Simulation summary

crystal  system  method  remark  result
Si dangling bond (backed by three O) with added OH near the interface of nitrided SiO2 on Si(001)  5.9 Å from interface 1 on the amorphous SiO2 side  DFT-r2SCAN  one site in one model; this method missed its lab check  r(O-H) at charge 0 0.965 angstrom; harmonic O–H stretching wavenumber in charge state 0 3694 cm^-1; anharmonic ν̃(O–H) stretch, charge state 0 3475 cm^-1; harmonic O–D stretching frequency, charge state 0 2690 cm^-1; anharmonic O-deuterium stretching vibrational frequency in the 0 charge state 2574 cm^-1
ligand-exchange pathway from Ir(CH2CHCH2)(CO)3 + BH3 to IrH(CO)3 + BH2CH2CHCH2 in the gas phase  -  transition-state theory with Eckart tunneling on PW6B95-D3(BJ)//ωB97X-D3(BJ)  not checked against measurements; a lower saddle may exist  log10 k_HPL at 100 °C (k in cm³/molecule/s) -16.4; log10 k_HPL at 200 °C (k in cm³/molecule/s) -15.5; log10 k_HPL at 300 °C (k in cm³/molecule/s) -14.8; log10 k_HPL at 400 °C (k in cm³/molecule/s) -14.3